## clean Ru(0001), (cyclopentadienyl)tris(dimethylamido)hafnium adsorbed on a full inhibitor layer of HCOOH (bound by HCOOH → CHO2* + ½ H2; 7.6 per nm²), less one molecule per cell,, 1.57 nm² supercell
transition-state theory on rev-vdW-DF2//r2SCAN+rVV10 results
remark: not checked against measurements; with estimated vibrations
Arrhenius activation energy E_a,des for desorption of the intact molecule, T = 250 °C: 0.77 eV
150 °C rate constant for desorption as the intact molecule, as log10(k/s⁻¹): 9.9
250 °C rate constant for desorption as the intact molecule, as log10(k/s⁻¹): 11.7
350 °C rate constant for desorption as the intact molecule, as log10(k/s⁻¹): 12.9

## OH-terminated amorphous SiO₂ (4.1 OH nm⁻²), diethyl sulfide adsorbed, 1.45 nm² supercell
transition-state theory on HSE06-D3(BJ)//r2SCAN+rVV10 results
remark: not checked against measurements; one patch of a glass that a learned potential made; the slab has a lower form
Arrhenius activation energy E_a,des for desorption of the intact molecule, T = 250 °C: 0.98 eV
150 °C rate constant for desorption as the intact molecule, as log10(k/s⁻¹): 4.4
250 °C rate constant for desorption as the intact molecule, as log10(k/s⁻¹): 6.6
350 °C rate constant for desorption as the intact molecule, as log10(k/s⁻¹): 8.1
450 °C rate constant for desorption as the intact molecule, as log10(k/s⁻¹): 9.2

## amorphous Al2O3 with 7.2 OH per nm², MoO2Cl2 adsorbed on a full inhibitor layer of bis(dimethylamino)dimethylsilane (bound by SiMe2(NMe2)2 + H* → SiC4H12N* + C2H7N; 1.8 per nm²), 1.11 nm² cell
transition-state theory on r2SCAN+rVV10 results
remark: not checked against measurements; one patch of a glass that a learned potential made; the slab has a lower form; with estimated vibrations
Arrhenius activation energy E_a,des for desorption of the intact molecule, T = 400 °C: 1.49 eV
log₁₀ of the Arrhenius prefactor for desorption of the intact molecule, in s⁻¹, at 400 °C: 17.8
250 °C rate constant for desorption as the intact molecule, as log10(k/s⁻¹): 3.4
400 °C rate constant for desorption as the intact molecule, as log10(k/s⁻¹): 6.6
550 °C rate constant for desorption as the intact molecule, as log10(k/s⁻¹): 8.6

## clean W(110), Mo(CO)6 adsorbed on a full inhibitor layer of thiophene (bound by thiophene → C4H4S*; 2.7 per nm²), 1.48 nm² supercell
transition-state theory on r2SCAN+rVV10 results
remark: not checked against measurements; with estimated vibrations
Arrhenius activation energy E_a,des for desorption of the intact molecule, T = 250 °C: 0.50 eV
log₁₀ of the Arrhenius prefactor for desorption of the intact molecule, in s⁻¹, at 250 °C: 16.4
150 °C rate constant for desorption as the intact molecule, as log10(k/s⁻¹): 10.5
250 °C rate constant for desorption as the intact molecule, as log10(k/s⁻¹): 11.6
350 °C rate constant for desorption as the intact molecule, as log10(k/s⁻¹): 12.4

## OH-terminated amorphous HfO₂ (6.7 OH nm⁻²), benzotriazole adsorbed, 1.19 nm² supercell
transition-state theory on HSE06-D3(BJ)//r2SCAN+rVV10 results
remark: not checked against measurements; one patch of a glass that a learned potential made
Arrhenius activation energy E_a,des for desorption of the intact molecule, T = 250 °C: 1.60 eV
150 °C rate constant for desorption as the intact molecule, as log10(k/s⁻¹): -0.6
250 °C rate constant for desorption as the intact molecule, as log10(k/s⁻¹): 3.1
350 °C rate constant for desorption as the intact molecule, as log10(k/s⁻¹): 5.5
450 °C rate constant for desorption as the intact molecule, as log10(k/s⁻¹): 7.3

## β-Si3N4(0001) with 6.0 OH and 6.0 NH per nm², carrying the product of O-H* + Ru(EtCp)2 → O-Ru(EtCp)* + EtCpH, H2 adsorbed, 1.50 nm² cell
transition-state theory on r2SCAN+rVV10 results
remark: not checked against measurements; includes a rearrangement of the surface; the slab has a lower form
Arrhenius activation energy E_a,des for desorption of the intact molecule, T = 250 °C: 0.35 eV
log₁₀ of the Arrhenius prefactor for desorption of the intact molecule, in s⁻¹, at 250 °C: 15.1
150 °C rate constant for desorption as the intact molecule, as log10(k/s⁻¹): 10.9
250 °C rate constant for desorption as the intact molecule, as log10(k/s⁻¹): 11.8
350 °C rate constant for desorption as the intact molecule, as log10(k/s⁻¹): 12.3
450 °C rate constant for desorption as the intact molecule, as log10(k/s⁻¹): 12.7